Computed values

Within PBEsol, calcium metaniobate [R3] (constrained to the PbNb2O6 lattice) is found to have an electron effective mass of 2.79 m_e.
Cd3Bi2S2Cl8 [C2/m] was studied in PET-OMAD-S+D3(BJ) (machine-learned potential), where its shear modulus (Hill average) equals 12.93 GPa, its Young's modulus (Hill average) equals 34.60 GPa, its Poisson's ratio (Hill average) equals 0.338, its longitudinal speed of sound in a polycrystal equals 3.263 km/s, its transverse speed of sound in a polycrystal equals 1.613 km/s and its elastic Debye temperature equals 185.4 K.
Ta2NbSi6 [C222] was studied in LDA, where its density of states at the Fermi level equals 0.363 states/eV per atom.
MnFe2Co4Ni5 [Pmmm] was studied in AM05, where its density of states within about 0.4 eV of the Fermi level equals 1.064 states/eV per atom, its spin polarisation near the Fermi level equals -20.13 % and its largest spin moment on one atom equals 2.679 μB.
Within r2SCAN, hexagonal Mg2Ni [P6222] (+2.4% biaxial strain in the (10-10) plane) is found to have a density of states within about 0.4 eV of the Fermi level of 0.511 states/eV per atom.
Mg2HfSnO6 [P4/mmm] was studied in MACE-MPA-0 (machine-learned potential), where its lowest optical phonon at the zone centre (negative if imaginary) equals -215.2 cm⁻¹.
cesium strontium chloride [Cmcm] (ε_biax = -0.75% in the (100) plane) was studied in SevenNet-l3i5+D3(BJ) (machine-learned potential), where its energy relative to the unstrained cell equals 0.500 meV/atom and its mean in-plane stress, positive in tension equals -0.320 GPa.
Within WC, cubic Rb2KFeF6 (constrained to the Rb2KScF6 lattice) (remark: doubtful) is found to have a hole mass (harmonic mean over directions) of 3.930 m_e.
Within CHGNet 0.3.0 (machine-learned potential), ordered YRe2Si0.5Ge0.5C [Amm2] is found to have a volume of 16.0 Å³/atom.
ordered Ge0.8Sn0.2S0.6Te0.4 [I4mm] was studied in PBE, where its volume equals 25.7 Å³/atom.
4H-tin disulfide was studied in LDA, where its volume equals 21.7 Å³/atom.
ordered Si0.5Ge0.5 [C2/m] (ε_biax = +0.75% in the (100) plane) was studied in PBEsol, where its hole mass (harmonic mean over directions) equals 0.118 m_e.